Simulation summary

Within HSE06, zinc at a substitutional site complexed with germanium at a substitutional site in c-Si (charge -1, spin 1/2, about Cs symmetry, nucleus: Si with 4 Si at 2.35 to 2.36 Å, 3.81 Å from the atom with the most spin) (remark: sensitive to the k-mesh; the isotropic part lacks core polarization) is found to have a ²⁹Si A-tensor principal component of least magnitude of -11.3 MHz, a ²⁹Si principal hyperfine coupling constant (intermediate in magnitude) of -11.8 MHz and a largest-magnitude principal value of the ²⁹Si hyperfine tensor of -25.3 MHz.

Within HSE06, a silicon vacancy defect complexed with oxygen on the carbon site in 3C-SiC (3C polytype, charge +1, spin 3/2, about C3v symmetry, nucleus: Si with 4 C at 1.85 to 1.89 Å, 1.85 Å from the atom with the most spin, mean of 3 alike) (remark: a state with opposed spins is lower; not HSE06's ground state; the isotropic part lacks core polarization) is found to have a ²⁹Si A-tensor principal component of least magnitude of 10.9 MHz, a ²⁹Si principal hyperfine coupling constant (intermediate in magnitude) of 11.0 MHz and a largest-magnitude principal value of the ²⁹Si hyperfine tensor of 11.3 MHz.